compound  space group  system  method  result
Ge5Se3Te2  R-3m  -  MS2  calculated smallest direct gap 0.222 eV
carbon dioxide (CO2)  Pnma  at 2 GPa  r2SCAN+D3(BJ)  calculated smallest direct gap 7.550 eV
ScAgCr2O8  I-4m2  -  revM06  calculated smallest direct gap 3.826 eV
MoW3O12  I4mm  +1% biaxial strain in the (110) plane  hybrid DFT (HSE06)  calculated smallest direct gap 1.466 eV; elastic strain energy 1.602 meV per atom; direction-averaged in-plane stress σ_ip (positive for tension) 2.095 GPa